- Sn4SSe3 in P4/mmm, on the lattice of Pb4SSe3: PBEsol average nearest-neighbor distance 2.989 angstrom, average Sn-site bond length (6 nearest neighbors) 3.023 angstrom
- K₂PbSnBr₆ in P4/mmm, on the lattice of K2PbSnI6: PBE electron effective mass m* 0.29 m_0
- ordered Sc₀.₅Al₀.₅N in C2/m, -0.8% biaxial strain in the (010) plane: PBEsol atomic volume 9.7 A^3/atom
- defect chalcopyrite cadmium selenogallate, +1% biaxial strain in the (110) plane: HSE06@PBE theoretical Eg 2.18 eV; vs measured: unstrained CdGa2Se4 (I-4): band gap = 2.43 eV (single crystal, photoelectric measurements)